Computed values

| crystal | system | theory | remark | result |
|---|---|---|---|---|
| hexagonal SiC (4H, P6₃mc) containing 7.6×10²⁰ Cd atoms/cm³ in place of 1.56% of the C atoms | r2SCAN cell dimensions of the dopant-free crystal, periodic neutral dopants, h site 4-fold coordinated by Si, local point group 3m, spin-orbit effects excluded | LAK on r2SCAN geometries | not checked against measurements | theoretical VBM-referenced mean energy of the in-gap impurity band (IB) for majority spin 1.69 eV; theoretical onset of the in-gap majority-spin impurity band (VBM set to zero) 1.42 eV; theoretical energy above E$_v$ of the top of the majority-spin impurity band in the band gap 1.92 eV; occupancy of the majority-spin in-gap impurity band 100 %; dopant (Cd) contribution to the spin-majority defect band in the gap 30 %; contribution of the atoms neighboring Cd to the majority-spin in-gap impurity band 28 % |
| heavily doped Si (Fd-3m) with Cd substituting for 0.781% of the host atoms (3.9×10²⁰ cm⁻³) | periodic dopants in the neutral charge state, lattice vectors of the r2SCAN-relaxed undoped host, spin-orbit effects omitted | TASK on r2SCAN geometries | not checked against measurements; its carriers are neither clearly free nor bound; the valence band edge is ill-defined | theoretical VBM-referenced mean energy of the in-gap impurity band (IB) for majority spin 0.09 eV; theoretical onset of the in-gap majority-spin impurity band (VBM set to zero) 0.02 eV; theoretical energy above E$_v$ of the top of the majority-spin impurity band in the band gap 0.25 eV; occupancy of the majority-spin in-gap impurity band 90 %; dopant (Cd) contribution to the spin-majority defect band in the gap 14 %; contribution of the atoms neighboring Cd to the majority-spin in-gap impurity band 22 % |
| P63mc phase of AlN incorporating 1.3×10²¹ Sn atoms per cm³ in place of 2.78% of its Al atoms | periodic dopants in the neutral charge state, lattice vectors of the r2SCAN-relaxed undoped host, spin-orbit effects omitted | r2SCAN | not checked against measurements | theoretical VBM-referenced mean energy of the in-gap impurity band (IB) for majority spin 3.67 eV; theoretical onset of the in-gap majority-spin impurity band (VBM set to zero) 3.47 eV; theoretical energy above E$_v$ of the top of the majority-spin impurity band in the band gap 3.75 eV; occupancy of the majority-spin in-gap impurity band 100 %; dopant (Sn) contribution to the spin-majority defect band in the gap 31 %; contribution of the atoms neighboring Sn to the majority-spin in-gap impurity band 53 % |
| 2H-stacked MoS$_2$ (P63/mmc) in which chlorine substitutes for 1% of the sulfur atoms (impurity density 3.7×10²⁰ cm⁻³) | no SOC, bulk layered, periodic neutral dopants at the undoped r2SCAN+rVV10 lattice constants, m site | LAK on r2SCAN+rVV10 geometries | not checked against measurements; another form is close in energy, and other methods may prefer it | theoretical VBM-referenced mean energy of the in-gap impurity band (IB) for majority spin 0.57 eV; theoretical onset of the in-gap majority-spin impurity band (VBM set to zero) 0.55 eV; theoretical energy above E$_v$ of the top of the majority-spin impurity band in the band gap 0.59 eV; occupancy of the majority-spin in-gap impurity band 100 %; dopant (Cl) contribution to the spin-majority defect band in the gap 9 %; contribution of the atoms neighboring Cl to the majority-spin in-gap impurity band 63 % |
| hexagonal SiC (4H, P6₃mc) containing 7.6×10²⁰ Be atoms/cm³ in place of 1.56% of the C atoms | uncharged dopants in a regular array, each on a quasi-cubic site next to 4 silicon atoms, r2SCAN lattice as before doping, 3m symmetry at the dopant, SOC ignored | r2SCAN | not checked against measurements; another form is close in energy, and other methods may prefer it; the valence band edge is ill-defined | theoretical VBM-referenced mean energy of the in-gap impurity band (IB) for majority spin 0.46 eV; theoretical onset of the in-gap majority-spin impurity band (VBM set to zero) 0.11 eV; theoretical energy above E$_v$ of the top of the majority-spin impurity band in the band gap 0.76 eV; occupancy of the majority-spin in-gap impurity band 100 %; dopant (Be) contribution to the spin-majority defect band in the gap 24 %; contribution of the atoms neighboring Be to the majority-spin in-gap impurity band 25 % |
| Zn2SnO4 (P4122) with Ce on 6.25% of the Zn sites (1.5×10²¹ cm⁻³) | periodic array of neutral dopants, site beside 4 O, at the undoped r2SCAN lattice, site symmetry 2, no spin-orbit coupling | HSE06 on r2SCAN geometries | not checked against measurements | theoretical VBM-referenced mean energy of the in-gap impurity band (IB) for majority spin 2.23 eV; theoretical onset of the in-gap majority-spin impurity band (VBM set to zero) 2.23 eV; theoretical energy above E$_v$ of the top of the majority-spin impurity band in the band gap 2.24 eV; occupancy of the majority-spin in-gap impurity band 100 %; dopant (Ce) contribution to the spin-majority defect band in the gap 98 %; contribution of the atoms neighboring Ce to the majority-spin in-gap impurity band 1 % |